{"compound": "Cu at the coincidence interface of Ir(111) with two sheets of graphene", "system": "substitution on the most open Ir site at one solute atom per 0.83 nm², 13:16 surface-cell supercell, twisted 13.9°, graphene strained by -0.5% and -0.5%", "method": "r²SCAN+rVV10", "remark": "not checked against measurements; an idealized interface, with no sites tried inside the graphene", "segregation energy ΔE_seg from a bulk Ir substitutional site (negative if bound) [eV]": -0.37}
{"compound": "O impurity at the Σ5 (310)[001] symmetric tilt grain boundary in face-centered cubic Ir", "system": "lowest-energy interstitial site, one solute atom per 0.94 nm²", "method": "DFT-r2SCAN", "remark": "this method missed its lab check", "segregation energy ΔE_seg from a bulk Ir substitutional site (negative if bound) [eV]": -1.51}